the reaction HCOOH* → COOH* + H* on Mo(321) precovered with 5.4 I per nm², 1.11 nm² cell; harmonic transition-state theory on optB88-vdW//rev-vdW-DF2 (remark: the same calculation in rev-vdW-DF2 missed its lab check on clean surfaces' barriers; the layer rearranges into a higher form than its reference, and a lower one may exist; no saddle, as the path falls straight to the products); log10 of the forward rate coefficient in s⁻¹ at 200 °C 10.8; log10 of the forward rate coefficient in s⁻¹ at 300 °C 11.2; log10 of the forward rate coefficient in s⁻¹ at 400 °C 11.4; log10 of the reverse rate coefficient in s⁻¹ per surface site at 300 °C, for unit coverages of the reacting species 5.9
elementary step RuCl₂(CO)₃* → RuCl₂(CO)₂* + CO* on Ru(0001) at an Si precoverage of 11.8 nm⁻², 1.02 nm² cell; harmonic transition-state theory on rev-vdW-DF2 (remark: this method missed its lab check on clean surfaces' barriers; the surface itself rearranges; an adsorbed state may be short-lived; it may split as it lands; the layer has a lower arrangement that the search missed; the barrier may be too high, as the path starts above the reactants' lowest state; the layer rearranges into a lower form than its reference; may be too fast, as any rise to the separated fragments isn't counted); log10 of the forward rate coefficient in s⁻¹ at 200 °C 1.7; log10 of the forward rate coefficient in s⁻¹ at 300 °C 3.7; log10 of the forward rate coefficient in s⁻¹ at 400 °C 5.1